DFT results

Task: estimate the r²SCAN result for Zn3Cu5 (space group No. 65).
Answer: spectral reflectance R(λ) at 450 nm 46 %, spectral reflectance R(λ) at 550 nm 75 %, spectral reflectance R(λ) at 633 nm 93 % and spectral reflectance R(λ) at 650 nm 94 %

Q: What does r²SCAN give for AlGa2Ca (space group No. 63)?
A: The spectral reflectance R(λ) at 450 nm is 66 %, the spectral reflectance R(λ) at 550 nm is 60 %, the spectral reflectance R(λ) at 633 nm is 57 % and the spectral reflectance R(λ) at 650 nm is 58 %.